First-principles data

* a-InGaZnO (In:Ga:Zn = 5:1:6), O atom (of a hydroxyl; neighbours Zn at 2.02 Å (which has 4 O), In at 2.13 Å (5 O), In at 2.52 Å (6 O); H at 1.014 Å; 1.01 Å from the defect) at interstitial H (charge +1; as a hydroxyl; nearest metals Zn at 2.5 Å, In at 2.5 Å, Ga at 2.6 Å, Zn at 2.7 Å and Zn at 3.0 Å), 1 eV line broadening, absolute energy scale set by the measured peak of ZnO: r2SCAN with half a core hole (remark: such values missed their lab check; a learned potential made the glass; includes a lasting rearrangement of the glass) O K-edge absorption threshold (taken at a cross-section of 0.25 Mb) 532.51 eV, intensity-weighted mean energy of the O K-edge absorption (528–548 eV) 540.03 eV, energy of the 1st of 3 peaks in the oxygen K-edge X-ray absorption spectrum 533.8 eV, O K-edge XAS peak position (peak 2 of 3) 536.0 eV, energy of the 3rd of 3 peaks in the O K-edge XAS spectrum 540.4 eV
* YNiIn2 [Cmcm], r2SCAN-relaxed structure, a < c < b: r2SCAN + Boltzmann transport with a constant mean free path (remark: not checked against measurements) [ρ(B) − ρ(0)]/ρ(0) (orbital, B ⊥ J, mean of three axes, Bλ = 100 T nm) 1.5 %, [ρ(B) − ρ(0)]/ρ(0) (orbital, B ⊥ J, mean of three axes, Bλ = 1000 T nm) 29 %, orbital LMR at B × MFP = 100 T nm (mean of three axes) 0.42 %, orbital LMR at B × MFP = 1000 T nm (mean of three axes) 8.6 %
* amorphous In-Ga-Zn oxide (In:Ga:Zn = 5:1:3), O atom (bonded to 2 In and 1 Zn; 2.67 Å from the defect) at an O vacancy holding two H (charge +2; as one H on metal and a hydroxyl; the missing O was bonded to 3 In and 1 Ga; nearest metals Ga at 1.8 Å, In at 2.3 Å, In at 2.3 Å, In at 2.3 Å and In at 3.5 Å): r2SCAN (remark: such values missed their lab check; a learned potential made the glass) NQCC C_Q for ¹⁷O 3.60 MHz, η (EFG) 0.74
* hydroxylated monoclinic ZrO2(-111), with 4.5 bridging OH per nm², reaction C4H9O2* + H2 → C4H10O2 + H* at a full inhibitor layer of butanal (bound by butanal + H* → C4H9O*; 3.0 per nm²), 1.33 nm² cell: optB88-vdW//r2SCAN+rVV10 (remark: r2SCAN+rVV10 missed its lab check on layers' densities and losses; the reference surface relaxed to a lower form) ΔE‡ (from the adsorbed state) 1.38 eV, ΔE‡ relative to the separated reactants 1.24 eV, adsorbed-product state energy with respect to the isolated reactants 1.09 eV, net reaction energy with reactants and products at infinite separation 2.79 eV, gaseous product desorption energy 1.69 eV
* YPt2Si2 [P4/nmm], r2SCAN-relaxed structure: LAK + Boltzmann transport with a constant relaxation time (remark: the same calculation in r2SCAN missed its lab check on Hall coefficients for a constant mean free path) ordinary low-field Hall coefficient R_H for B ∥ a at 295 K (negative for electrons) 1.49 ×10⁻¹⁰ m³/C, ordinary Hall coefficient R_0 in the low-field limit (T = 295 K, H ∥ c, negative for electrons) 0.140 ×10⁻¹⁰ m³/C, ordinary R_H at 295 K (low-field limit, directional average, negative if electron-like) 1.04 ×10⁻¹⁰ m³/C
* AlN(0001), with NH2 on three in four of the top Al atoms and NH3 on the rest, after replacing 6.0 NH2 per nm² by F, reaction NH2(surface) + 1/2 F2(g) → F(surface) + 1/2 N2(g) + H2(g), 1.00 nm² cell: RPBE//r2SCAN+rVV10 (remark: not checked against measurements; the polar slab has an unscreened field) average reaction energy from zero to this coverage -3.64 eV
* WCl6 adsorption complex on clean Co(0001), 1.19 intact molecules per nm²: vdW-DF2 (remark: partly dissociated, with a bond stretched by over 18%; at best metastable, as a reacted form is lower in r2SCAN+rVV10) shortest bond length between an Cl atom of the adsorbate and an Co atom of the surface 2.48 Å
* HfSiTe [P4/nmm], r2SCAN-relaxed structure: PBEsol + Boltzmann transport with a constant mean free path (remark: not checked against measurements; without dispersion, so weakly bound layers or chains may lie too far apart) [ρ(B) − ρ(0)]/ρ(0) (orbital, B ⊥ J, mean of three axes, Bλ = 100 T nm) 2.7 %, [ρ(B) − ρ(0)]/ρ(0) (orbital, B ⊥ J, mean of three axes, Bλ = 1000 T nm) 90 %, orbital LMR at B × MFP = 100 T nm (mean of three axes) 2.6 %, orbital LMR at B × MFP = 1000 T nm (mean of three axes) 63 %
* hydroxylated α-cristobalite SiO2(101) (single silanols, 4.9 OH/nm²), reaction O-SiHCl2* + NH2 → O-SiCl2* + NH3 (hydrogen abstraction by a radical; following O-H* + SiHCl3 → O-SiHCl2* + HCl; the grafted Si is bonded to one O of the surface), 1.63 nm² surface cell: rev-vdW-DF2//r2SCAN+rVV10 (remark: not checked against measurements) reaction energy after byproduct desorption, relative to the separated reactants -0.92 eV, energy change on going from infinitely separated reactants to surface-bound products, before any desorb -1.01 eV, energy required to desorb the gaseous product 0.10 eV
* adsorbed CH3 on the (0001) surface of ruthenium, 1.02 nm² surface supercell: r2SCAN+rVV10//rev-vdW-DF2 (remark: at best metastable in rev-vdW-DF2; a forced packing, past saturation) mean energy of adsorption per adsorbed species at 12.8 nm⁻² (more negative = stronger binding, zero = unbound) -1.26 eV
* gas-phase reaction BMe2(OiPr) → BMe(OiPr) + Me: ωB97M(2)//PBE0-D3(BJ) (remark: not checked against measurements) bond dissociation energy at 298 K (as an enthalpy) 431.3 kJ mol⁻¹
* CH2C(C)CH(a) → CHC(C)CH(a) + H(a) on the Mo(111) facet: optB88-vdW//rev-vdW-DF2 (remark: not checked against measurements) reaction energy with each species adsorbed separately -0.12 eV
* ZnO (space group P63mc) doped with 2.6×10²¹ cm⁻³ F (6.25% of the O sublattice), periodic charge-neutral doping, pristine r2SCAN lattice constants, SOC not included: LAK on r2SCAN geometries (remark: not checked against measurements) relative band velocity at E_F (doped/undoped, with the dopant-array band-folding correction) 0.98, unfolded spectral weight at the Fermi level 96 %, projection of the band onto F atoms at the Fermi surface 2.6 %, percentage contribution of the replaced atom to the undoped band at the Fermi level 3.5 %
* amorphous InGaZnO4 of low density (5.53 g/cm³), Ga atom (neighbours O at 1.77, 1.86, 1.86 and 1.88 Å; nearest metal Ga at 3.02 Å), defect-free, quenched sample 7: r2SCAN ΔSCF (remark: not checked against measurements; a learned potential made the glass) Ga 2p core-level binding energy shift relative to the Ga average in the defect-free film -0.18 eV
* adsorbed cyclo[CH(Si)CHCHCHCH] on the Ni-terminated δ-Ni2Si(100) surface (axes b < a < c): rev-vdW-DF2 (remark: this method missed its lab check) ΔE_f (vs. SiH4(g), CH4(g), H2(g)) 3.50 eV
* diamond cubic Si, gold on a lattice site, charge +1, spin 1, about Cs symmetry, nucleus: Si with 3 Si at 2.34 to 2.35 Å and 1 Au at 2.44 Å, 2.44 Å from the atom with the most spin: HSE06 (remark: the ground state is unsure; the isotropic part lacks core polarization) ²⁹Si Fermi contact term -43.3 MHz, axial spin-dipolar term b of the ²⁹Si A-tensor (A∥ = a_iso + 2b) -17.2 MHz